Simulation summary

[PBE0-D3(BJ)//ωB97X-D3(BJ)] the gas-phase ion-pair formation e⁻ + ZnEt(NHMe) → ZnEt⁻ + NHMe⁺ (rearranged) + e⁻ (remark: not checked against measurements): minimum energy thermochemically required for the reaction at 0 K = 8.41 eV
[PBE0-D3(BJ)//ωB97X-D3(BJ)] gas-phase dissociative ionization e⁻ + ZrF(NMe2)2 → Zr(NMe2)2⁺ + F + 2 e⁻ (remark: not checked against measurements): minimum energy thermochemically required for the reaction at 0 K = 12.24 eV
[ωB97M-V//ωB97X-D3(BJ)] the gas-phase dissociative ionization e⁻ + CHF2CN → CHFCN⁺ + F + 2 e⁻, parent molecule: difluoroacetonitrile: minimum energy thermochemically required for the reaction at 0 K = 14.34 eV
[ωB97M-V//ωB97X-D3(BJ)] gas-phase dissociative ionization e⁻ + Al(NEtMe2) → Al + NEtMe2⁺ + 2 e⁻ (remark: not checked against measurements): minimum energy thermochemically required for the reaction at 0 K = 8.19 eV
[ωB97M-V//ωB97X-D3(BJ)] process e⁻ + Pt(CO)4 → Pt(CO)3⁻ + CO (DEA, gas phase) (remark: not checked against measurements): minimum energy thermochemically required for the reaction at 0 K = -0.54 eV
[CCSD(T)//ωB97X-D3(BJ)] polar dissociation of an isolated ReO3Cl molecule to ReO3⁺ and Cl⁻ by electron impact (remark: not checked against measurements; some of this molecule's thresholds have a large triples correction): minimum energy thermochemically required for the reaction at 0 K = 11.03 eV
[ωB97M-V//ωB97X-D3(BJ)] gas-phase dissociative ionization e⁻ + GaMe(CF3) → GaMe + CF3⁺ + 2 e⁻ (remark: not checked against measurements): minimum energy thermochemically required for the reaction at 0 K = 10.36 eV
[r2SCAN-D4//ωB97X-D3(BJ)] gas-phase EI fragmentation pathway Sn(NH2)4 + e⁻ → [Sn(NH2)3]⁺ + NH2 + 2e⁻ (remark: not checked against measurements; a structure keeps a stray imaginary mode): minimum energy thermochemically required for the reaction at 0 K = 9.57 eV
[r2SCAN-D4//ωB97X-D3(BJ)] gas-phase ion-pair formation e⁻ + nacnac → CH3NCCHC(CH3)NCH3⁺ + CH3⁻ + e⁻, parent molecule: the neutral radical of the N,N'-dimethyl-2,4-pentanediiminato ligand (remark: not checked against measurements): minimum energy thermochemically required for the reaction at 0 K = 8.94 eV
[ωB97M-V//ωB97X-D3(BJ)] fragmentation of a free Cu(OH) molecule into Cu⁺ + OH⁻ by inelastic electron scattering (remark: not checked against measurements): minimum energy thermochemically required for the reaction at 0 K = 9.14 eV
[PBE0-D3(BJ)//ωB97X-D3(BJ)] gas-phase dissociative ionization e⁻ + MeN=CH2 → CH3NCH⁺ + H + 2 e⁻, parent molecule: N-methylmethanimine: minimum energy thermochemically required for the reaction at 0 K = 10.38 eV
[r2SCAN-D4//ωB97X-D3(BJ)] process e⁻ + Rh(CO)(PF3) → Rh(PF3)⁻ + CO (DEA, gas phase) (remark: not checked against measurements): minimum energy thermochemically required for the reaction at 0 K = 0.43 eV
[CCSD(T)//ωB97X-D3(BJ)] electron ionization of gaseous GaH(AsH3) with neutral loss of GaH to leave AsH3⁺ and 2 free electrons (remark: not checked against measurements): minimum energy thermochemically required for the reaction at 0 K = 9.83 eV
[PBE0-D3(BJ)//ωB97X-D3(BJ)] process e⁻ + GaCl(OH2) → GaCl⁻ + H2O (DEA, gas phase) (remark: not checked against measurements): minimum energy thermochemically required for the reaction at 0 K = 0.03 eV
[CCSD(T)//ωB97X-D3(BJ)] gas-phase dissociative electron attachment e⁻ + tBuNHNH2 → CH3C(CH2)(CH3)NHNH2⁻ + H, parent molecule: tert-butylhydrazine (remark: not checked against measurements): minimum energy thermochemically required for the reaction at 0 K = 3.66 eV
[ωB97M-V//ωB97X-D3(BJ)] gas-phase reaction of Ag(PF3) with a free electron to produce Ag and the PF3⁻ anion (remark: not checked against measurements): minimum energy thermochemically required for the reaction at 0 K = 0.40 eV
[ωB97M-V//ωB97X-D3(BJ)] gas-phase EI fragmentation pathway TeO(OH)2 + e⁻ → [TeO(OH)]⁺ + OH + 2e⁻ (remark: not checked against measurements): minimum energy thermochemically required for the reaction at 0 K = 11.94 eV
[r2SCAN-D4//ωB97X-D3(BJ)] gas-phase dissociative ionization e⁻ + Si(NMe2)3(OH) → Si(NMe2)2(OH) + NMe2⁺ + 2 e⁻ (remark: not checked against measurements; a ground state's spin is unsure; the ion is taken intact, though it has a lower isomer): minimum energy thermochemically required for the reaction at 0 K = 12.48 eV
[ωB97M-V//ωB97X-D3(BJ)] the gas-phase dissociative ionization e⁻ + WCl5(AsH3) → WCl4(AsH3) + Cl⁺ + 2 e⁻ (remark: not checked against measurements): minimum energy thermochemically required for the reaction at 0 K = 15.49 eV
[ωB97M-V//ωB97X-D3(BJ)] the gas-phase dissociative electron attachment e⁻ + HNsBu2 → CH3CHNHCH(CH3)CH2CH3 + C2H5⁻, parent molecule: di-sec-butylamine (remark: not checked against measurements): minimum energy thermochemically required for the reaction at 0 K = 3.57 eV
[ωB97M-V//ωB97X-D3(BJ)] the gas-phase dissociative ionization e⁻ + InMe2(iPr) → InMe(iPr)⁺ + CH3 + 2 e⁻ (remark: not checked against measurements): minimum energy thermochemically required for the reaction at 0 K = 8.40 eV
[PBE0-D3(BJ)//ωB97X-D3(BJ)] electron ionization of gaseous Ni(OH)2 with neutral loss of Ni(OH) to leave OH⁺ and 2 free electrons (remark: not checked against measurements): minimum energy thermochemically required for the reaction at 0 K = 16.99 eV
[ωB97M-V//ωB97X-D3(BJ)] the gas-phase dissociative ionization e⁻ + Hguan → CH3CHNC(N(CH3)2)NHCH(CH3)2⁺ + CH3 + 2 e⁻, parent molecule: N,N'-diisopropyl-N'',N''-dimethylguanidine: minimum energy thermochemically required for the reaction at 0 K = 7.83 eV
[B2GP-PLYP-D3(BJ)//ωB97X-D3(BJ)] polar dissociation of an isolated AlH(OH)2 molecule to Al(OH)2⁺ and H⁻ by electron impact (remark: not checked against measurements; a structure keeps a stray imaginary mode): minimum energy thermochemically required for the reaction at 0 K = 10.30 eV
[B2GP-PLYP-D3(BJ)//ωB97X-D3(BJ)] gas-phase EI fragmentation pathway ScH2(OH) + e⁻ → [ScH2]⁺ + OH + 2e⁻ (remark: not checked against measurements; a ground state's spin is unsure): minimum energy thermochemically required for the reaction at 0 K = 12.42 eV
[ωB97M-V//ωB97X-D3(BJ)] gas-phase dissociative ionization e⁻ + SiF2(NHtBu) → SiF(NHtBu)⁺ + F + 2 e⁻ (remark: not checked against measurements): minimum energy thermochemically required for the reaction at 0 K = 13.10 eV
[r2SCAN-D4//ωB97X-D3(BJ)] gas-phase dissociative electron attachment e⁻ + SnCl4(OMe2) → SnCl4⁻ + Me2O (remark: not checked against measurements): minimum energy thermochemically required for the reaction at 0 K = -2.21 eV
[CCSD(T)//ωB97X-D3(BJ)] the gas-phase dissociative electron attachment e⁻ + FeH(CO)2 → Fe(CO)2⁻ + H (remark: not checked against measurements; a ground state's spin is unsure): minimum energy thermochemically required for the reaction at 0 K = 1.38 eV
[ωB97M-V//ωB97X-D3(BJ)] gas-phase ion-pair formation e⁻ + SiMeF3 → SiMeF2⁺ + F⁻ + e⁻ (remark: not checked against measurements): minimum energy thermochemically required for the reaction at 0 K = 11.27 eV
[r2SCAN-D4//ωB97X-D3(BJ)] electron ionization of gaseous Ni(CO)2(PH3) with neutral loss of Ni(CO)2 to leave PH3⁺ and 2 free electrons (remark: not checked against measurements): minimum energy thermochemically required for the reaction at 0 K = 11.00 eV
[CCSD(T)//ωB97X-D3(BJ)] gas-phase dissociative ionization e⁻ + NHtBu → NtBu + H⁺ + 2 e⁻, parent molecule: tert-butylaminyl radical (remark: not checked against measurements): minimum energy thermochemically required for the reaction at 0 K = 17.24 eV
[CCSD(T)//ωB97X-D3(BJ)] gas-phase dissociative ionization e⁻ + MoO(Me-amd) → Mo(Me-amd)⁺ + O + 2 e⁻, Me-amd: N,N'-dimethylacetamidinato (remark: not checked against measurements; some of this molecule's thresholds have a large triples correction): minimum energy thermochemically required for the reaction at 0 K = 12.55 eV